At the DFT-PBEsol level, monoclinic Al2HgZn3Ba2Ge2 in C2 shows a calculated VBM–CBM gap of 0.00 eV.
According to DFT-PBEsol, the (001) face of orthorhombic BiZr2Sc in Cmcm (d_slab = 6.4 Å) has a calculated VBM–CBM gap of 0.00 eV.
According to LDA (VWN), the (110) surface of HgTl in Pm-3m (8.0 Å film) has a calculated VBM–CBM gap of 0.00 eV.
According to hybrid DFT (HSE06), PbZrO3 in R-3 (remark: doubtful: it relaxed to a cell whose proportions differ from the given one's by over 8%) has a calculated VBM–CBM gap of 4.04 eV.